First-principles data

Q: What does harmonic transition-state theory on rev-vdW-DF2 give for the reaction Rh(cyclo[CCH2CH2CHCHCH2CH2CH])(EtCp)* → Rh(EtCp)* + cyclo[CCH2CH2CHCHCH2CH2CH]* on Rh(211) (remark: this method missed its lab check on barriers; the saddle is mainly another motion than the bond's breaking)?
A: The log10 k$_{fwd}$ (s⁻¹) at 200 °C is 9.3, the log10 k$_{fwd}$ (s⁻¹) at 300 °C is 9.9, the log10 k$_{fwd}$ (s⁻¹) at 400 °C is 10.3 and the log10 of the reverse reaction rate per site in s⁻¹ at unit coverages and 300 °C is -2.4.

Q: What does r2SCAN on r2SCAN+rVV10 geometries give for intact adsorbed aniline on clean monoclinic HfO$_{2}$(001) surface (areal coverage of 0.95 per square nanometer) (remark: the surface is metastable, as it has a lower form)?
A: The vacuum level with the adsorbate relative to that of the adsorbate-free surface is -0.80 eV.

Q: What does HSE06 on r2SCAN geometries give for a Zn atom (bonded to 5 O; 3.98 Å from the defect) at an O vacancy holding two H (charge 0; as two H on metals; the missing O was bonded to 2 In and 1 Ga; nearest metals In at 2.0 Å, Ga at 2.0 Å, In at 2.9 Å, Ga at 3.6 Å and Ga at 3.9 Å) in InGaZnO$_{4}$ in the amorphous state (remark: such values missed their lab check; a learned potential made the glass; includes a lasting rearrangement of the glass)?
A: The nuclear quadrupole coupling constant C_Q of ⁶⁷Zn is 22.8 MHz.

Q: What does PBEsol give for wurtzite Al$_{0.75}$Sc$_{0.25}$N with 8.33% Zn and 8.33% Si on the cation sublattice (stress-free, single Al$_{28}$Sc$_{12}$Si$_{4}$Zn$_{4}$N$_{48}$ special quasirandom structure, collective polarization reversal through the hexagonal-BN-like intermediate) (remark: not checked against measurements)?
A: The ferroelectric switching barrier is 117.7 meV per formula unit, the relative energy of the reversed state (initial state = 0, dopants not redistributed) is 8.0 meV per formula unit and the spontaneous polarisation along c, taken as half the switched charge is 116.6 μC cm⁻².

Q: What does RPBE//rev-vdW-DF2 give for the surface reaction C$_{2}$H$_{6}$* → 2 CH$_{3}$* over the Si-terminated (112) plane of tetragonal MoSi$_{2}$ (remark: not checked against measurements)?
A: The reaction energy relative to isolated adsorbed species, without coadsorbate interactions is -1.16 eV.

Task: estimate the r2SCAN-D4//ωB97X-D3(BJ) result for the reactant complex (RC) for Si(CH$_{3}$)$_{3}$(OCH$_{3}$) + B(OH)(OSiH$_{3}$)$_{2}$ → Si(CH$_{3}$)$_{3}$(OB(OSiH$_{3}$)$_{2}$) + CH$_{3}$OH (gas phase) (singlet; second reactant: a molecular model of boron's hydroxyl; surface modeled: silica) (remark: not checked against measurements).
Answer: relative enthalpy at 298 K (vs. separated reactants) -35.4 kJ/mol

Task: estimate the transition-state theory on rev-vdW-DF2 on r2SCAN+rVV10 geometries result for one NH3 molecule in densified glassy SiO$_{2}$ (remark: not checked against measurements; the glass is a bond-switching model; may hold only below about 10^5 Pa; uncertain by an order of magnitude or more; a real film may be far more permeable; in some cells a lower path may be missing, or one of the path's saddles is unconfirmed, so the barrier may be too low).
Answer: log10 of the permeation coefficient in mol/(m·s·Pa) (low-pressure limit, 25 °C, median of 5 cells) -36.3

Task: estimate the CCSD(T)//ωB97X-D3(BJ) result for the gas-phase dissociative ionization e⁻ + SiCl3(NMe2) → SiCl3⁺ + NMe2 + 2 e⁻ (remark: not checked against measurements).
Answer: thermodynamic energy threshold E$_{thr}$ at 0 K 12.08 eV

Q: What does ωB97M(2) with measured sublimation enthalpies give for the reaction Ir(C2H4)2Cp(g) + 5/2 CH3CH2OH(g) → Ir(s) + 5/2 CH3CHO(g) + 9/2 C2H4(g) (remark: the same calculation in ωB97M-V missed its lab check)?
A: The 298 K reaction enthalpy is 2.72 eV.

Task: estimate the HSE06 on r2SCAN geometries result for a Zn atom (bonded to 3 O; to 4 O without the defect; 1.64 Å from the defect) at an O vacancy (charge 0; the missing O was bonded to 1 In, 1 Ga and 1 Zn; nearest metals Ga at 1.6 Å, Zn at 1.6 Å, In at 2.0 Å, In at 3.5 Å and Ga at 3.6 Å) in a-In–Ga–Zn–O with cation ratio In:Ga:Zn = 2:1:2 (remark: such values missed their lab check; a learned potential made the glass).
Answer: nuclear quadrupole coupling constant C_Q of ⁶⁷Zn -16.0 MHz

Task: estimate the transition-state theory with Eckart tunneling on CCSD(T)//ωB97X-D3(BJ) result for the gas-phase oxidative-addition pathway from CuCl + H$_{2}$ to CuH$_{2}$Cl (remark: the same calculation in ωB97M-V missed its lab check on rates; a large T1 diagnostic; needs a change of spin, so may be far slower; may be far slower at low pressure; a path in another spin may be far faster; its basis overbinds saddles with such heavy atoms, so the barrier is probably too low).
Answer: log10 of the HPL rate coefficient (cm³ molecule⁻¹ s⁻¹) on the triplet PES at 100 °C -56.1, log10 of the HPL rate coefficient (cm³ molecule⁻¹ s⁻¹) on the triplet PES at 200 °C -46.4, log10 of the HPL rate coefficient (cm³ molecule⁻¹ s⁻¹) on the triplet PES at 300 °C -40.0 and log10 of the HPL rate coefficient (cm³ molecule⁻¹ s⁻¹) on the triplet PES at 400 °C -35.5

Q: What does harmonic transition-state theory on RPBE//rev-vdW-DF2 give for IrCl(CO)$_{3}$* + AlI$_{3}$* -> Ir(CO)$_{3}$* + AlClI$_{3}$* on Al/Ir-terminated IrAl (110) (remark: the barrier may be far too high, as the path may not begin at the reactant's lowest pose; only an estimate, as no saddle converged)?
A: The log10 of the forward rate constant in site⁻¹ s⁻¹ at 200 °C and unit coverages is 4.4, the log10 of the forward rate constant in site⁻¹ s⁻¹ at 300 °C and unit coverages is 6.0 and the log10 of the forward rate constant in site⁻¹ s⁻¹ at 400 °C and unit coverages is 7.1.

Task: estimate the LDA result for the Ruddlesden-Popper phase Sr$_{4}$Hf$_{3}$O$_{10}$ (stress-free, space group P21/c, the ideal Ruddlesden-Popper cell's axes a ≤ b, single domain at 0 K and fixed strain) (remark: not checked against measurements; the Ruddlesden-Popper cell can't hold tilts that may lower it).
Answer: ε$_{r}$ along b between E = −1 and +1 MV/cm 27.1, induced dipole moment per unit volume along b in a 1 MV/cm field 2.31 μC cm⁻² and stored energy density U under an electric field of 1 MV/cm along b 1.16 J/cm³

Task: estimate the PBEsol result for Pca2₁ Hf$_{0.5}$Zr$_{0.5}$O$_{2}$ with 3.12% Ca on cation sites, compensated by vacancies on 1.56% of O sites (single-domain (111) epitaxial film at -2% in-plane biaxial strain, single Zr$_{16}$Hf$_{15}$CaO$_{63}$ SQS, 1 ∥ long axis, 3 ∥ polarization defined relative to the fluorite phase) (remark: not checked against measurements).
Answer: piezoelectric charge constant d$_{33}$,f of a clamped film, perpendicular to the film plane -3.75 pm/V

Q: What does rev-vdW-DF2 give for CO adlayer on the Co/Si-terminated CoSi$_{2}$(110) surface (supercell area of 1.21 nm²) (remark: not checked against measurements)?
A: The mean energy of adsorption per adsorbed species at 9.9 nm⁻² (more negative = stronger binding, zero = unbound) is -1.35 eV and the mean energy of adsorption per adsorbed species at 10.7 nm⁻² (more negative = stronger binding, zero = unbound) is -1.21 eV.

Task: estimate the B3LYP-D4/C-PCM with no outer waters result for the [Hg(C$_{3}$H$_{4}$N$_{2}$)(OH)(H$_{2}$O)]⁺ cation in water (T-shaped, singlet, ligand bound by 1 ring N, protonated at ring N; ligand, in any protonation state: pyrazole).
Answer: length of the bond between Hg and the ring N of the ligand 2.063 Å, bond length R(Hg–OH) 1.995 Å and Hg–OH₂ distance 2.687 Å

Task: estimate the r²SCAN result for an O atom (neighbours Ga at 1.86 Å (which has 4 O), Ga at 1.87 Å (4 O), Zn at 2.32 Å (5 O), In at 2.42 Å (4 O); 3.23 Å from the defect) at an O vacancy (charge 0; the missing O was bonded to 1 In and 1 Ga; nearest metals Ga at 1.6 Å, In at 1.7 Å, Ga at 2.8 Å, Zn at 3.0 Å and Ga at 3.7 Å) in a-In–Ga–Zn–O with cation ratio In:Ga:Zn = 1:4:1 (remark: not checked against measurements; a learned potential made the glass; with the core hole its sign may differ).
Answer: initial-state ΔBE(O 1s) vs. the O mean in the defect-free film -0.07 eV and initial-state O 1s core-level binding energy shift relative to the same atom in the defect-free structure -0.35 eV

Q: What does transition-state theory on r2SCAN+rVV10 give for the reaction [C2H6N]* + HfCl4 → Cl* + [C2H6N]HfCl3 at a full inhibitor layer of (dimethylamino)trimethylsilane (bound by SiMe3(NMe2) → SiC3H9* + C2H6N*; 1.3 per nm²) on bare TiSi$_{2}$ (C54) (001) (1.57 nm² supercell, gas pressure 10 Pa) (remark: not checked against measurements; from a constrained structure, not a true saddle; the slab has a lower form; the top may be a constrained point on the way into the layer; with estimated vibrations)?
A: The log10 of net reaction events per site per second at 150 °C, disregarding competing reactions is -0.8, the log10 of net reaction events per site per second at 250 °C, disregarding competing reactions is 3.0 and the log10 of net reaction events per site per second at 350 °C, disregarding competing reactions is 3.6.

Q: What does ωB97M-V//ωB97X-D3(BJ) give for the gas-phase dissociation Ir(O2CH)3⁺ → Ir(O2CH)2 + O2CH⁺ (rearranged) (remark: not checked against measurements)?
A: The fragmentation energy at 0 K is 2.03 eV.

Q: What does LAK on r2SCAN geometries give for a Zn atom (neighbours O at 1.86, 1.93 and 1.95 Å; nearest metal Ga at 2.91 Å; 2.83 Å from the defect) at an O vacancy (charge +2; the missing O was bonded to 2 In and 1 Zn; nearest metals In at 2.3 Å, In at 2.6 Å, Zn at 2.8 Å, Ga at 2.9 Å and Ga at 3.4 Å) in a-In–Ga–Zn–O with cation ratio In:Ga:Zn = 3:2:1 (remark: such values missed their lab check; a learned potential made the glass)?
A: The nuclear quadrupole coupling constant C_Q of ⁶⁷Zn is 45.6 MHz and the electric-field-gradient (EFG) asymmetry η is 0.45.

Task: estimate the LAK on r2SCAN geometries result for a Ga atom (bonded to 5 O; 2.04 Å from the defect) at an O vacancy (charge +2; the missing O was bonded to 3 In and 1 Ga; nearest metals Ga at 2.0 Å, In at 2.3 Å, In at 2.5 Å, In at 2.7 Å and In at 3.3 Å) in amorphous In-Ga oxide (In:Ga = 1:1) (remark: such values missed their lab check; a learned potential made the glass).
Answer: quadrupole interaction constant C_Q of the ⁷¹Ga nucleus -23.8 MHz

Task: estimate the r2SCAN+rVV10 result for SiMe3Cl adsorbed on bare hexagonal La2O3(0001) (coverage 0.83 per nm², reacted: split into SiC3H9 (on O) and Cl (on La), 1 Si-Cl bond opened) (remark: not checked against measurements; other products may be lower).
Answer: reactive adsorption energy from the gas (negative if exothermic) -2.32 eV

Q: What does r2SCAN+rVV10 with HSE06 band edges give for a substitutional La impurity at the Mo site in rhombohedral MoS$_{2}$ (remark: a further charge may be stable; this method missed its lab check)?
A: The most positive thermodynamically stable charge state is 0.00 e.

Task: estimate the r2SCAN+rVV10 result for a surface Mo atom (bonded to 2 O and 10 Mo, and to O of the adsorbate; 1.1 Å below the adsorbate-free surface's top heavy atom) beside reacted SiMe3(OEt) (split into C3H9Si (on O) and C2H5O (on Mo)) on half-monolayer (2×1) phase of O in triply coordinated sites on Mo(110) (areal coverage of 0.89 per square nanometer) (remark: other products may be lower).
Answer: minimum Mo–O bond length 2.03 Å, maximum Mo–O bond length 2.25 Å, length of the shortest molybdenum–molybdenum bond 2.67 Å, longest Mo–Mo bond 3.18 Å and molybdenum–oxygen bond distance to the adsorbate 2.22 Å

Task: estimate the RPBE//rev-vdW-DF2 result for SiBrCl adsorbed on Si-terminated tetragonal WSi2(112) (remark: the same calculation in rev-vdW-DF2 missed its lab check).
Answer: E$_{f}$ (vs. HCl(g), SiH$_{4}$(g), HBr(g), H$_{2}$(g)) -1.58 eV

Q: What does ωB97X-D3(BJ) give for gaseous IrCp(CO)(SMe2)⁺ (doublet, cation of: carbonyl(cyclopentadienyl)(dimethyl sulfide)iridium)?
A: The zero-point vibrational energy is 4.707 eV.

Task: estimate the r2SCAN ΔSCF on r2SCAN+rVV10 geometries result for an O atom (bonded to N) of intact adsorbed NO on bare RuAl(110) (coverage 1.00 per nm²) (remark: not checked against measurements; at best metastable, as a reacted form is lower).
Answer: oxygen 1s core-electron binding energy shift (ΔCEBE) from O bonded to 2 H in gaseous H$_{2}$O, after addition of the work function of the surface without adsorbate -2.94 eV, initial-state O 1s CLS vs O bonded to 2 H in H$_{2}$O(g), after adding Φ of the adsorbate-free surface 2.90 eV and screening contribution to the O 1s binding energy shift with respect to O bound to 2 H in gaseous H$_{2}$O, with the work function of the adsorbate-free surface added -5.84 eV

Q: What does HSE06 give for the oxygen vacancy near the interface of a HfO$_{2}$/SiO$_{2}$ bilayer on (001)-oriented Si$_{0.75}$Ge$_{0.25}$ strained to the lattice parameter of Si (0.3 Å into the Si0.75Ge0.25 from interface 1, the upper (001) face of Si0.75Ge0.25 against SiO2, total charge +1, reaction: Si-H-Si → Si-Si + H on a nearby anion) (remark: one path at one site in one model; not checked against measurements)?
A: The activation barrier in the forward direction is 2.20 eV.

Task: estimate the PBEsol on r2SCAN geometries result for a substitutional Al impurity at the N site in Ti$_{2}$N (P4$_{2}$/mnm, no. 136) (remark: not checked against measurements).
Answer: E$_{sol}$(Al) vs. bulk Al and N$_{2}$ 7.93 eV

Task: estimate the B2GP-PLYP-D3(BJ)//ωB97X-D3(BJ) result for the gas-phase ion-pair formation e⁻ + GeH2(NH3) → GeH(NH3)⁺ + H⁻ + e⁻ (remark: not checked against measurements).
Answer: thermodynamic energy threshold E$_{thr}$ at 0 K 8.70 eV

Task: estimate the ωB97X-D3(BJ) result for gaseous ScCp2 (name: bis(cyclopentadienyl)scandium).
Answer: zero-point vibrational energy 4.551 eV

Q: What does r2SCAN-D4/SMD//B3LYP-D4 with no outer waters give for the aqueous conversion of [Hg(C3H4N2)(OH)(H2O)]⁺ (T-shaped, singlet, ligand bound by 1 ring N, protonated at ring N) to [Hg(C3H4N2)(OH)]⁺ (linear, singlet, ligand bound by 1 ring N, protonated at ring N) (balanced by liquid water; ligand, in any protonation state: imidazole) (remark: not checked against measurements)?
A: The ΔG° at 25 °C is -1.7 kJ/mol.